Calculated properties

bare Cu(111) slab, surface Cu atom (bonded to 9 Cu, and to Si of the adsorbate; level with the adsorbate-free surface's top heavy atom; Cu-Cu 2.49 to 2.56 Å, Cu-adsorbate Si 2.33 Å) beside reacted SiH3(NiPr2) (split into C6H16NSi (on Cu) and H (on Cu)), surface coverage 1.14 nm⁻² | PBEsol ΔSCF on r²SCAN+rVV10 geometries (remark: its lab check passed, but had no case like this; other products may be lower) | binding energy E<sub>b</sub> of the copper 2p3/2 level with respect to the Fermi energy after calibration to one experimental line 933.06 eV | XPS chemical shift of Cu 2p3/2 from the substrate component 0.25 eV